compound & symmetry & method & result & measured \\
\hline
KH3Se2O6 & Pbcn & r2SCAN+D4 & lattice constant a 15.984 Å; lattice constant b 6.135 Å; lattice constant c 6.282 Å & - \\
zircon-type ErVO4 & - & SCAN & lattice constant a 7.030 Å; lattice constant c 6.220 Å & a = 7.103, c = 6.305 Å (zircon) \\